According to r²SCAN+D4, Al2SiS2 (space group P-3m1) has a bulk modulus of 37 GPa.
At the G0W0@r²SCAN level, Ba2 O7 Ra2 (space group C2/m) shows a quasi-particle gap from single-shot GW of 4.80 eV.
At the DFT-r2SCAN level, Ni1 Sc2 Si6 (space group Cmmm) (elements: metals) shows a lowest formation energy of an AB + BA antisite defect pair of 2.46 eV.
At the DFT-HSE06 level, Ba1 Cd2 N4 W1 (space group I-42m) shows a calculated smallest valence-to-conduction band separation at the same k-point of 2.64 eV.
At the DFT-r2SCAN level, Co1 Ge2 Ti1 (space group Pbam) shows an E_form of -0.4 eV atom⁻¹.
According to DFT-r2SCAN, K2 Pd1 S12 Si5 (space group P4/n) has a bulk modulus of 17 GPa.
At the DFT-r2SCAN level, Mn11Fe2Co25 (space group P-1) shows an E_form of -0.1 eV atom⁻¹.
According to DFT-HSE06, K1 O2 Sc1 (space group I-42d) has a mean atomic volume of 18 A^3/atom.
At the DFT-r2SCAN level, Au2 Hf3 N2 (space group R-3m) shows a magnetic moment per atom of 0.0 Bohr magnetons per atom.
According to DFT-r2SCAN, Ni4 Pd4 W3 (space group C2/m) has an E_form of 0.0 eV atom⁻¹.
According to r²SCAN+rVV10, F6 Li2 V1 (space group P-1) has a density ρ of 3.28 g cm⁻³, a signed distance to the hull of all other phases (positive above) of 41 meV/atom and an E_coh of 4.70 eV atom⁻¹.
According to DFT-r2SCAN, As4 S4 Sc7 Sr1 (space group R-3m) has a magnetic moment per atom of 0.0 Bohr magnetons per atom.
According to DD-RSH-CAM with spin-orbit coupling, Ga5 O15 Sc3 Ti1 Zn1 (space group C2/m) has a calculated band-gap energy of 5.9 eV.
According to DFT-r2SCAN, Ga2 Ge5 Ni4 (space group R-3m) has an E_form of -0.2 eV atom⁻¹.
At the r²SCAN+rVV10 level, Pt18Te17 (space group Cm) shows an E_form of -0.3 eV atom⁻¹.
At the DFT-HSE06 level, zircon-type AmSiO4 shows a calculated smallest valence-to-conduction band separation at the same k-point of 2.03 eV.
According to DFT-r2SCAN, Ir3 La5 Y1 (space group Cm) has a mean atomic volume of 31 A^3/atom.
At the DFT-r2SCAN level, the (331) surface of BaMgAl4CSe6 (space group F-43m) (remark: may be polar) shows an E_surf of 0.8 J m-2.
At the DFT-r2SCAN level, a (211)-oriented surface of Ag6 Ba12 Na1 (space group Im-3) shows an E_vac − EF of 2.3 eV.
According to DFT-r2SCAN, Cu1 La1 Sb2 (space group P4/nmm) has a density ρ of 7.01 g cm⁻³, a signed distance to the hull of all other phases (positive above) of 144 meV/atom, an E_coh of 3.92 eV atom⁻¹ and a D(EF) of 0.38 per eV per atom.
At the DFT-r2SCAN level, As2 Se7 Sr10 (space group P-1) shows a bulk modulus of 41 GPa.
According to DFT-r2SCAN, TiFeSi (space group Pnma) has a largest atom-resolved magnetic moment of 2.21 Bohr magnetons, a μ0M of 0.58 T, a magnitude of the spin polarization at the Fermi level of 48 % and an energy by which FM order is favored over the best competing order of 24 meV per magnetic atom.
At the r²SCAN+rVV10 level, a (100)-oriented surface of N3 Sb1 Zn2 (space group Imm2) shows an E_surf of 1.5 J m-2.
According to DFT-r2SCAN, Ir1 Mn1 Ru1 Si1 (space group F-43m) has a bulk modulus of 261 GPa.